crystal  symmetry  functional  remark  formation energy [eV per atom]  experiment
Ga3AlAs2Sb2  P3m1  r2SCAN  -  -0.34  -
Sr2IrBiO6  P-1  HSE06  not the ground state; doubtful  -1.69  -
NbMo2RuN4  P3m1  PBEsol  doubtful  -0.49  -
Mo2CuNi  Pmm2  r2SCAN  -  0.14  -
L12 TiIr3  Pm-3m  HSE06  -  -0.88  -
AuIn  P6_3/mmc  HSE06  -  -0.24  AuIn (phase not stated): formation enthalpy = -10.8 kcal/mol (298.15 K)
Mg2PH  R-3m  PET-OMat-S (machine-learned potential)  doubtful: it relaxed to a cell whose proportions differ from the given one's by over 8%  -0.26  -
Rh2AgZn3  Cmmm  HSE06  -  -0.46  -
CoNi5Al2  I4/mmm  HSE06  doubtful  -0.43  -
ordered In0.5Al0.5Sb0.75As0.25  P-4m2  PBEsol  -  -0.12  -
TiTeHI  R3m  r2SCAN  doubtful: it includes the strain energy of another functional's geometry  -0.70  -
Sc6NiPd2Zn3  Cmmm  r2SCAN  -  -0.60  -
TiSnTe4  P3m1  HSE06+D3(BJ)  -  -0.44  -
HfZrPtS6  P3m1  rVV10  -  -1.29  -
Bi4S3O4  Amm2  r2SCAN  -  -0.93  -
ordered Mg0.5Cd0.5Se0.5Te0.25S0.25  P1  r2SCAN+D3(BJ)  -  -1.05  -
Pt2AgB  Cmmm  HSE06  -  -0.12  -
hexagonal Gd2O3  -  r2SCAN  -  -3.69  Gd2O3 (Ia-3): formation enthalpy = -1819.6 kJ/mol (298.15 K)
NaGeP  R3m  RPA@r2SCAN  -  -0.37  -
NbW2Si6  C222  PBEsol  -  -0.48  -
ordered Al0.5In0.5Te  I222  HSE06  -  -0.30  -
HfCo2Si2  I4/mmm  LDA  doubtful: it includes the strain energy of another functional's geometry  -0.86  -
La3Al  Pm-3m  AM05  -  -0.19  -
BaYSe2F  P4/mmm  BEEF-vdW  -  -2.63  -